Within rev-vdW-DF2//r2SCAN+rVV10, the reaction Ru(dmbd)(CO)3 → Ru(dmbd)(CO)2* + CO (Ru(dmbd)(CO)3 = tricarbonyl(2,3-dimethylbutadiene)ruthenium) on H–Si(110) (every top-layer Si singly H-terminated) (1.25 nm² cell) (remark: r2SCAN+rVV10 missed its lab check on barriers) is found to have an activation energy from the adsorbed state of 1.61 eV and an apparent activation energy relative to the separated reactants of 1.17 eV. The reaction C5H13O3Si* + H2 → C5H14O3Si + H* at a full inhibitor layer of trimethoxy(propyl)silane (bound by Si(nPr)(OMe)3 + H* → SiC5H13O2* + CH4O; 1.8 per nm²) on TiN(111), with a full layer of O in the places of the next N, and H on one O in three (1.62 nm² cell) was studied in optB88-vdW//r2SCAN+rVV10 (remark: r2SCAN+rVV10 missed its lab check on layers' densities and losses), where its activation energy from the adsorbed state equals 2.58 eV, its apparent activation energy relative to the separated reactants equals 2.43 eV, its reaction energy to the adsorbed products, relative to the separated reactants equals 1.33 eV, its reaction energy from the separated reactants to the separated products equals 2.80 eV and its desorption energy of the gaseous by-product equals 1.47 eV.